ZrCoSi2 [R-3m] by r²SCAN (remark: without LO-TO splitting) -> highest zone-center phonon frequency 407 cm⁻¹